Computed values

With rev-vdW-DF2, we obtain for BC adsorbate on the silicon-terminated (112) face of tetragonal-phase MoSi$_2$ a net Bader charge on the adsorbate of -2.18 e, a work function change on adsorption (one adsorbate per 1.24 nm²) of 0.07 eV and a highest harmonic wavenumber of the adsorbate of 1218 cm-1.
Calculations on MeCHO adsorbed on amorphous SiO2 with 4.1 Si-CH3 per nm² (coverage 0.69 per nm², intact) with r2SCAN+rVV10 (remark: one small patch, and a learned potential made the glass; at best metastable, as a reacted form is lower in r2SCAN+rVV10) yield a shortest nonbonded distance from adsorbate O to surface H of 2.37 Å, a largest change in C-H bond length on adsorption of 0.008 Å, a largest change in C-O bond length on adsorption of 0.005 Å and a largest change in C-C bond length on adsorption of -0.002 Å.
Calculations on the reaction Hf(NMe2)4 → C8H23HfN4* + H* (by C-H scission; Hf(NMe2)4 = tetrakis(dimethylamido)hafnium) on bare NiAl(110) (0.92 nm² cell) with RPBE//r2SCAN+rVV10 (remark: r2SCAN+rVV10 missed its lab check on barriers; crowded by its periodic images) yield an activation barrier (from the adsorbed state) of 1.19 eV and a transition-state energy (relative to the separated reactants) of 1.70 eV.
Calculations on the reaction CH3OH* → CH2OH* + H* on Mo(110) precovered with 7.1 F per nm² (1.12 nm² cell) with RPBE//rev-vdW-DF2 (remark: not checked against measurements; the layer rearranges into a higher form than its reference, and a lower one may exist) yield a reaction energy (each species adsorbed separately) of 0.46 eV.
With r2SCAN+rVV10, we obtain for (cyclopentadienyl)indium adsorbed on bare TiN(100) (1.16 nm² cell) (remark: its electronic state is in doubt) a shortest distance from the molecule's C to the surface's Ti of 2.96 Å and a net Bader charge of the adsorbed molecule of -0.02 e.
With DFT-r2SCAN, we obtain for an O atom (neighbours Ga at 1.86 Å (which has 5 O), Ga at 1.88 Å (4 O), In at 2.31 Å (4 O), In at 2.42 Å (6 O); 3.77 Å from the defect) at an O vacancy (charge 0; the missing O was bonded to 3 In and 1 Zn; nearest metals In at 1.7 Å, Zn at 1.7 Å, In at 2.3 Å, In at 2.6 Å and Ga at 3.6 Å) in amorphous InGaZnO$_4$ (remark: such values missed their lab check; a learned potential made the glass) a quadrupole coupling C_Q of ¹⁷O of -1.50 MHz and a field-gradient asymmetry η of 0.83.
Calculations on B on the Sc site in ScAl$_7$N$_8$ (space group Cm) (an ordered alloy, with the pure elements as reservoirs) with rev-vdW-DF2 with HSE06 band edges (remark: not checked against measurements) yield a formation energy with Fermi level in mid gap of 1.68 eV and a most stable charge with Fermi level in mid gap of 0.00 e.
Calculations on HNMe2 adsorbed on a free monolayer of MoS2 (coverage 0.72 per nm², intact) with RPA+rSE@PBEsol//r2SCAN+rVV10 (remark: not checked against measurements) yield an adsorption energy (negative if bound) of -0.44 eV.
Calculations on BuSH adsorbed on bare α-MoO3(010) (coverage 0.77 per nm², intact) with r2SCAN+rVV10 (remark: the gap nearly closes, so it's sensitive to the cell and method) yield a deformation energy of the surface of 0.02 eV, a deformation energy of the adsorbate of 0.00 eV, an interaction energy of the deformed adsorbate and surface of -0.48 eV and a nonlocal dispersion term of the adsorption energy of -0.30 eV.
With dielectric-dependent range-separated hybrid r2SCAN, we obtain for As_Se defect in a free-standing 2H-MoSe$_2$ monolayer (remark: depends on the cell's size; such values missed their lab check) a transition level above valence band (+1/0) of 0.10 eV, a transition level below conduction band (+1/0) of 2.33 eV and a transition level relative to the vacuum level (+1/0) of -5.88 eV.
Calculations on the reaction Ru(Me-amd)2* + O* → Ru(CH3NC(CH3)NCH2)(Me-amd)* + OH* on Ru(10-11) (Me-amd: N,N'-dimethylacetamidinate) with r2SCAN+rVV10//rev-vdW-DF2 (remark: the same calculation in rev-vdW-DF2 missed its lab check) yield an activation barrier from the separately adsorbed reactants of 1.24 eV.
Calculations on HfCp2Cl2 adsorbed on Si0.5Ge0.5(100)-(2×1), with one H on each dimer atom (coverage 0.82 per nm², intact) with r2SCAN+rVV10 (remark: one random arrangement of the alloy) yield a net Bader charge on the adsorbate of -0.02 e and a vacuum level shift on adsorption of -0.32 eV.
Calculations on Hf$_{0.5}$Zr$_{0.5}$O$_2$:Si (Pca2₁, Si on 6.25% of cation sites) ((001) film at -2% biaxial strain, one quasi-random Hf15Zr15Si2O64 cell, uniform polarization reversal through the tetragonal structure) with DFT (LDA) (remark: the same calculation in r2SCAN+rVV10 missed its lab check; real films switch at far lower fields) yield an intrinsic coercive field from the path's steepest slope (forward) of 15.0 MV/cm and an intrinsic coercive field from the path's steepest slope (backward) of 11.8 MV/cm.
Calculations on one Cr atom on free-standing graphene with a four-atom hole (one C and its three neighbours) whose 6 rim atoms each carry one H with RPBE on r2SCAN+rVV10 geometries (remark: the same calculation in r2SCAN+rVV10 missed its lab check; a lower path may be missing; may not be converged) yield an energy relative to the free atom (at the transition state for passing through) of -0.66 eV and an energy relative to an adatom on the pristine sheet (at the transition state for passing through) of -0.71 eV.
Calculations on lone tantalum atom on a free-standing one-layer 1T-HfS$_2$ membrane with one missing S atom in the top face with r2SCAN+rVV10 (remark: this method missed its lab check) yield a binding energy (at its deepest site, against the free atom, positive if bound) of 5.88 eV, an energy relative to the free atom (at the transition state for passing through) of -3.09 eV, an energy relative to bulk Ta (at its deepest site) of 2.43 eV, an energy relative to bulk Ta (at the transition state for passing through) of 5.22 eV, an energy relative to an adatom on the pristine sheet (at its deepest site) of -0.71 eV and an energy relative to an adatom on the pristine sheet (at the transition state for passing through) of 2.08 eV.
Calculations on interstitial O in wurtzite AlN (space group P63mc) (in its lowest form at each charge) with DD-r2SCAN (remark: the same atoms are lower as another defect; not checked against measurements) yield a lowest principal value of the elastic dipole (positive if it expands the crystal) (charge +1, Fermi level at the valence band top) of 8.2 eV, a middle principal value of the elastic dipole (positive if it expands the crystal) (charge +1, Fermi level at the valence band top) of 12.2 eV and a highest principal value of the elastic dipole (positive if it expands the crystal) (charge +1, Fermi level at the valence band top) of 22.0 eV.
Calculations on one Pd atom on free-standing monolayer 1H-WSe2 with one Se vacancy in the upper face with r2SCAN+rVV10 (remark: not checked against measurements) yield a barrier to pass through the sheet from where it lands (from above) of 5.26 eV and a barrier to pass through the sheet from where it lands (from below) of 2.80 eV.
Calculations on the polar Pca2₁ phase of Hf$_{0.5}$Zr$_{0.5}$O$_2$ with 12.5 cat.% Al and F on 6.25% of anion sites (stress-free, one quasi-random Hf14Zr14Al4O60F4 cell, single domain, axis 1 the long one and 3 along the polarization as counted from fluorite) with DFT-PBEsol (remark: not checked against measurements; a more distorted form of the stress-free polar phase is lower) yield an elastic constant C44 of 74 GPa, an elastic constant C55 of 48 GPa and an elastic constant C66 of 91 GPa.
Calculations on W (bcc) sigma-5 (210)[001] symmetric tilt boundary containing Mo (substituting on the most open W site, one solute atom per 0.90 nm²) with DFT-r2SCAN (remark: this method missed its lab check) yield a segregation energy from a substitutional site in bulk W (negative if bound) of -0.11 eV.
Calculations on an O atom (bonded to 1 In, 1 Ga and 2 Zn; 3.69 Å from the defect) at interstitial H (charge +1; as a hydroxyl; nearest metals In at 2.5 Å, In at 2.7 Å, In at 2.8 Å, Zn at 2.8 Å and In at 2.9 Å) in In-Ga-Zn oxide (amorphous, 2:1:2 metal atomic ratio) with HSE06 on r2SCAN geometries (remark: such values missed their lab check; a learned potential made the glass; includes a lasting rearrangement of the glass) yield a quadrupole coupling C_Q of ¹⁷O of -4.03 MHz.
Calculations on Si on the N site in alpha-gallium mononitride (charge 0, spin 1/2, about C1 symmetry, nucleus: Ga with 3 N at 1.93 to 1.96 Å and 1 Si at 2.23 Å, 2.23 Å from the atom with the most spin) with DD-PBE0 on HSE06 geometries yield a quadrupole coupling eQVzz/h of ⁶⁹Ga of 12.0 MHz and a net spin on the atom (in its Voronoi cell) of 0.037 electrons.
With DFT-PBEsol, we obtain for rutile TiO2 ((100) film strained 25% of the way to the lattice of SnO2, space group Pnn2, the ideal rutile cell's axes) (remark: not checked against measurements; functionals disagree on how polar it is; undoped rutile TiO2 comes out much too soft) a mean polar displacement of Ti along a of 0.000 Å, a mean polar displacement of Ti along b of 0.000 Å and a mean polar displacement of Ti along c of 0.121 Å.
With rev-vdW-DF2, we obtain for a 3-layer stack of H-MoTe2 in AbA BcB CbC stacking (sites lettered from the bottom, anions in capitals) (remark: not checked against measurements) a lattice constant (fixed at the lone layer's) of 3.523 Å, an interlayer binding energy (per interface) of 23.38 meV/Å², an electrostatic potential step (vacuum above minus below) of -58.6 mV and an out-of-plane 2D polarization (positive upward) of -0.519 pC/m.
Calculations on a surface Si atom (bonded to 3 Si, and to Br of the adsorbate; 0.3 Å below the adsorbate-free surface's top heavy atom) beside reacted HBr (split into Br (on Si) and H (on Si)) on pristine p(2×2)-reconstructed Si(100) with buckled dimers (coverage 0.85 per nm²) with HSE06 ΔSCF on r2SCAN+rVV10 geometries (remark: its lab check passed, but had no case like this; other products may be lower) yield a core-level Si 2p3/2 binding energy (from the vacuum level of the adsorbate-free surface, calibrated to one measured line) of 105.03 eV and a core-level Si 2p3/2 binding-energy shift (relative to the substrate's own line) of 0.74 eV.
Calculations on the reaction Si-Si + HF → Si-F + H-Si of one molecule with one Si-Si bond in hydrogenated amorphous silicon carbide (SiC:H) with 42% H (modelled as Si40C44H60) (mean over 3 typical bonds) with rev-vdW-DF2 on r2SCAN+rVV10 geometries (remark: the same calculation in r2SCAN+rVV10 missed its lab check on reaction energies; the glass is a bond-switching model; many such bonds gave no path; at some sites the attacked bond doesn't fully break) yield a reaction energy (from the free gas and the empty glass, negative if favourable) of 0.08 eV.
Calculations on a Zn atom (bonded to 4 O; 3.00 Å from the defect) at an O vacancy holding one H (charge -1; as H on metal; the missing O was bonded to 3 Ga; nearest metals Ga at 1.8 Å, Ga at 2.4 Å, Ga at 2.5 Å, Ga at 2.6 Å and Zn at 3.0 Å) in amorphous Ga-Zn-O with Ga:Zn = 2:1 with DFT-r2SCAN (remark: not checked against measurements; a learned potential made the glass; metals trap two of the electrons, and in HSE06 such forms are almost never as stable as charge +1; without the cell's charged background, about 0.2 eV higher per unit of positive charge; with the core hole its sign may differ) yield an initial-state Zn 1s binding-energy shift (relative to its element's mean in the defect-free film) of 0.02 eV and an initial-state Zn 1s binding-energy shift (relative to the same atom without the defect) of 0.23 eV.
With DD-r2SCAN, we obtain for In on the Ga site adjacent to a missing Ga atom in beta-gallium sesquioxide (space group C2/m) (in its lowest form at each charge) (remark: not checked against measurements) a relaxation volume (charge -1, Fermi level at the valence band top) of 5.8 Å³ and a relaxation volume (charge -1, Fermi level at the conduction band bottom) of -1.4 Å³.
With DFT-r2SCAN, we obtain for an O atom (bonded to 1 In and 2 Ga; 3.52 Å from the defect) at interstitial H (charge +1; as a hydroxyl; nearest metals Ga at 2.5 Å, Ga at 2.6 Å, Ga at 2.6 Å, In at 2.8 Å and In at 2.9 Å) in amorphous In-Ga-O with In:Ga = 2:1 (remark: not checked against measurements; a learned potential made the glass; without the cell's charged background, about 0.2 eV higher per unit of positive charge; with the core hole its sign may differ) an initial-state O 1s binding-energy shift (relative to its element's mean in the defect-free film) of 0.10 eV and an initial-state O 1s binding-energy shift (relative to the same atom without the defect) of 0.10 eV.
With RPBE//r2SCAN+rVV10, we obtain for Cl-covered Cu(100) at a coverage of 7.9 Cl atoms/nm², starting from the clean surface (1.01 nm² cell) (remark: r2SCAN+rVV10 missed its lab check on level shifts) a work function of 5.10 eV and a change in work function from the unmodified surface of 0.76 eV.
Calculations on rutile TiO$_2$ ((001) film at +0.5% biaxial strain, space group I212121, the ideal rutile cell's axes a ≤ b, single domain at 0 K and fixed strain) with r2SCAN+rVV10 with its own Born charges and ε∞ (remark: this method missed its lab check; its symmetry isn't settled; undoped rutile TiO2 comes out much too soft) yield a static permittivity along a of 285, a static permittivity along b of 285 and a static permittivity along c of 470.
With PBEsol + dilute-defect thermodynamics, we obtain for ZrAl (space group Cmcm) (0.2 at.% excess Zr) (remark: the same calculation in r2SCAN missed its lab check on diffusion in compounds; a lower path may exist) an effective activation energy at 300 °C of diffusion by the divacancy, formation plus migration (along a) of 5.30 eV.
Calculations on diethyl disulfide adsorbed on amorphous HfO2 with 6.7 OH per nm² (1.19 nm² cell) with rev-vdW-DF2//r2SCAN+rVV10 (remark: not checked against measurements; one patch of a glass that a learned potential made) yield a molecular adsorption energy (negative if bound) of -1.08 eV.